Calculated properties

alpha-Al2O3 (R-3c), Ca–Cl complex (Ca_Al–Cl_O), charge +2, spin 1, about C1 symmetry, nucleus: O with 4 Al at 1.88 to 2.11 Å and 1 O at 2.13 Å, 7.16 Å from the atom with the most spin by PBEsol on HSE06 geometries => ¹⁷O isotropic hyperfine coupling constant -17.4 MHz, anisotropic ¹⁷O hyperfine coupling constant b (A∥ = a + 2b) -30.6 MHz, ¹⁷O quadrupole coupling constant -6.09 MHz, N↑ − N↓ in the atom's Voronoi cell 0.383 electrons